low-cristobalite SiO2(101) (single-silanol coverage: 4.9 nm⁻²), band of the rock of CH3 bonded to C (mixed with the C-C stretch of CH3 bonded to C; 2 modes per cell) at the reacting site after the step O-SiMe3* + SiH2(NEt2)2 → O-SiH2(NEt2)* + SiMe3(NEt2) (earlier: SiMe3(NMe2) binds at O-H and loses NMe2 as HNMe2), simulation cell of 1.6 nm²
functional: r²SCAN+rVV10
remark: the product may have lower forms
share of the named motion in the band: 46 %